First-principles data

[r²SCAN+rVV10 with HSE06 band edges + a hydrogenic model with r²SCAN's band mass] rhombohedral Bi2Se3 (R-3m), interstitial Al, in the growth that favours it most, with chemical potentials relative to the elements of -1.53 eV for Al (remark: a lower state may be missing; not checked against measurements): formation energy with Fermi level at valence band top (charge +2) = -0.25 eV, formation energy with Fermi level at valence band top (charge +1) = 0.55 eV, formation energy with Fermi level at valence band top (charge 0) = 1.36 eV
[r²SCAN+rVV10//rev-vdW-DF2] reaction O2* → 2 O* on Rh(111) precovered with 2.5 Me-amd per nm², 1.57 nm² cell, Me-amd: N,N'-dimethylacetamidinate (remark: the same calculation in rev-vdW-DF2 missed its lab check on clean surfaces' barriers; any barrier to entering the layer is left out; the slab's lower magnetic state isn't used): energy of the transition state relative to the gas-phase reactant = -1.90 eV
[r²SCAN+rVV10] β-Si3N4(0001) with 6.0 NH2 and 6.0 NH per nm², band of the rock of NH2 bonded to Si (mixed with the antisymmetric Si-N stretch of NH bonded to two Si; 3 modes per cell) at the reacting site before the step N-H* + Hf(OMe)4 → N-Hf(OMe)3* + MeOH, 1.5 nm² cell (remark: such values missed their lab check in r2SCAN+rVV10; less sure, as it couples to atoms that were held): harmonic wavenumber of the band's lowest mode = 871 cm-1, harmonic wavenumber of the band's highest mode = 899 cm-1, harmonic wavenumber (as seen by a field normal to the surface) = 895 cm-1, harmonic wavenumber (as seen by a field parallel to the surface) = 890 cm-1
[harmonic transition-state theory on RPBE//rev-vdW-DF2] formation of Ni(CH2CHCH2)(CH2CHCH)* and H* from Ni(CH2CHCH2)2* on the Al/Ni-terminated NiAl(110) slab with C2H5 preadsorbed at a surface density of 5.3 nm⁻², surface cell area 0.94 nm² (remark: the layer has a lower arrangement that the search missed; the layer rearranges into a higher form than its reference, and a lower one may exist; may be too fast, as any rise to the separated fragments isn't counted; the reactant is unbound in this method, so this means little): log10 of the forward rate constant in s⁻¹ (200 °C) = -24.8, log10 of the forward rate constant in s⁻¹ (300 °C) = -18.5, log10 of the forward rate constant in s⁻¹ (400 °C) = -14.0
[ωB97M-V//ωB97X-D3(BJ)] homogeneous gas-phase silylation step Ti(CH3)Cl3 + SiH2Cl2 → Ti(SiHCl2)(CH3)Cl2 + HCl (remark: not checked against measurements): reaction enthalpy at 298 K = 176.6 kJ/mol, Gibbs energy of reaction at 100 °C and 1 bar = 178.0 kJ/mol, Gibbs energy of reaction at 200 °C and 1 bar = 179.9 kJ/mol, Gibbs energy of reaction at 300 °C and 1 bar = 181.9 kJ/mol, Gibbs energy of reaction at 400 °C and 1 bar = 184.1 kJ/mol
[HSE06 hybrid DFT] Si2CN4 (Aea2), Ru at an interstitial site (Ru_i) (remark: a lower state may be missing; less sure for a partly filled d or f shell; a charge may not be stable; the carriers may be the host's own; the host's gap may be too narrow; this method missed its lab check): transition level above valence band (+3/+2) = 0.07 eV, transition level below conduction band (+3/+2) = 5.71 eV, transition level above valence band (-2/-3) = 5.18 eV, transition level below conduction band (-2/-3) = 0.60 eV, transition level above valence band (-3/-4) = 5.21 eV, transition level below conduction band (-3/-4) = 0.57 eV
[r²SCAN-D4/SMD//B3LYP-D4] aqueous oxidation of the Si-As bond of SiF3-AsH2 (a cluster model of arsenic-doped silicon) by HO2⁻, 3 additional explicit water molecules, 1 M etchant, stepwise oxidation (remark: this method missed its lab check): Gibbs energy of the reactant complex relative to the separated reactants (25 °C) = 23.7 kJ/mol, Gibbs energy of the intermediate relative to the separated reactants (adduct, 25 °C) = -54.4 kJ/mol, Gibbs energy of the second transition state relative to the separated reactants (As-O forms, Si-As breaks, O-O breaks and H transfer, 25 °C) = -56.1 kJ/mol, Gibbs energy of the product complex relative to the separated reactants (25 °C) = -440.0 kJ/mol
[r²SCAN+rVV10] α-cristobalite SiO2(101) with 2.4 OSiMe3 and 2.4 OH per nm², surface O atom (bonded to H and Si, and to Ga of the adsorbate; 3.3 Å below the adsorbate-free surface's top heavy atom) beside intact adsorbed GaCl3, coverage 0.61 per nm² (remark: one of several forms of this termination): bond length O-H = 0.97 Å, bond length O-Si = 1.69 Å, bond length O-Ga (to the adsorbate) = 2.01 Å
[r2SCAN meta-GGA] interstitial Cl in amorphous Ga-Zn-O with an Ga/Zn atomic ratio of 2/1, relative to ½Cl2 with E_F at the conduction band minimum, for a site whose q = -1 configuration is chloride, Cl bridging Zn at 2.25 Å and Ga at 2.55 Å (remark: a learned potential made the glass; not checked against measurements; one site in one model; includes a lasting rearrangement of the glass): formation energy (charge -1) = -1.37 eV
[HSE06 hybrid DFT] interstitial H near the SiO2/Si0.5Ge0.5(001) interface, with Si0.5Ge0.5 strained to match Si, 8.6 Å into the Si0.5Ge0.5 from interface 1, bonded to 1 Ge + 1 Si at charge +1, bonded to 1 Si at charge -1, Fermi level at the VBM of Si0.5Ge0.5, against H2 molecules (remark: one site in one model; includes a wider rearrangement of the stack; not checked against measurements): formation energy (charge +1) = 1.30 eV, formation energy (charge 0) = 1.86 eV
[r2SCAN meta-GGA] Si, complex of Zn at a substitutional site and Sn at a substitutional site (Zn_Si–Sn_Si), N↑ − N↓ equivalent to 1 μB at q = -1 and 0 μB at q = -2: mass-weighted displacement ΔQ between the charge states (-1/-2) = 1.34 amu^½ Å, largest displacement of an atom between the charge states (-1/-2) = 0.06 Å
[harmonic transition-state theory on rev-vdW-DF2] elementary step SiCl4* → SiCl3* + Cl* on NiSi(111) (Ni/Si termination) precovered with 6.9 Cl nm⁻², surface cell area 1.16 nm² (remark: this method missed its lab check on clean surfaces' barriers; the saddle has no imaginary mode on a rigid slab; the saddle is mainly another motion than the bond's breaking; may be too fast, as any rise to the separated fragments isn't counted): log10 of the forward rate constant in s⁻¹ (200 °C) = -9.8, log10 of the forward rate constant in s⁻¹ (300 °C) = -6.0, log10 of the forward rate constant in s⁻¹ (400 °C) = -3.3, log10 of the reaction probability per collision from the gas (300 °C, if the layer doesn't block it) = -18.8
[r²SCAN+rVV10 on rev-vdW-DF2 geometries] bare CoSi2(111), ending in a Si-Co-Si trilayer, ordered monolayer of the phosphonic acid C6H7O3P (R-PO(OH)2 → RPO3H* + ½ H2, R = phenyl) (remark: this kind of calculation missed its lab check; at one density or more, a proton has passed between the heads, so the equation gives their average form; at one density or more, includes a rearrangement of the surface): packing density with the lowest energy per molecule (out of 3.28 and 4.1) = 4.10 molecules/nm²
[HSE06 on r²SCAN geometries] Ga-Zn-O in the amorphous phase (Ga:Zn at. ratio 1:2), O atom (bonded to 1 Ga and 3 Zn; 3.54 Å from the defect) at an O vacancy holding one H (charge -1; as H on metal; the missing O was bonded to 1 Ga and 3 Zn; nearest metals Zn at 1.8 Å, Zn at 1.9 Å, Zn at 1.9 Å, Ga at 2.3 Å and Zn at 3.2 Å) (remark: such values missed their lab check; a learned potential made the glass; metals trap two of the electrons, and in HSE06 such forms are almost never as stable as charge +1): quadrupole coupling C_Q of ¹⁷O = -2.49 MHz
[DFT-LDA] Sn-doped polar orthorhombic ZrO2 (Pca2₁) with Sn on 6.25% of cation sites, coherently strained (111) film, 0% biaxial, disorder represented by one Zr30Sn2O64 quasirandom cell, single ferroelectric domain, 1-axis long, 3-axis parallel to the fluorite-referenced polarization (remark: not checked against measurements): piezoelectric constant d33,f of a clamped film (along its normal) = -2.06 pm/V
[DD-PBE0 on r²SCAN geometries] Y interstitial in hydrogenated amorphous silicon carbonitride (a-SiCN:H, 21 at.% H), charge state +2, E_F at midgap, averaged over the lowest-energy site of each cell (remark: not checked against measurements; the glass is a bond-switching model; the guest binds to a flaw of the glass in some cells; the glass settled further in some cells; charge or spin leaves the guest in some cells): solution energy (against a free Y atom) = -5.22 eV